First-principles data

| Crystal | Symmetry | Case | Functional | Remark | Result |
|---|---|---|---|---|---|
| PrPtPdAl | P63mc | - | PET-OMat-S (machine-learned potential) | - | bulk modulus B 98 GPa |
| SrAg2Te2 | P-3m1 | - | LDA | doubtful: it includes the strain energy of another functional's geometry | ΔHf -0.66 eV per atom |
| Sc2BiSbSe6 | Cm | +3% [001]/[010] shear strain | MACE-MPA-0+D3(BJ) (machine-learned potential) | - | strain energy 1.881 meV atom⁻¹; shear stress τ 0.799 GPa |
| InBPAs | Pmn21 | - | MACE-MPA-0 (machine-learned potential) | - | elastic-constant Debye temperature TD 295.6 K |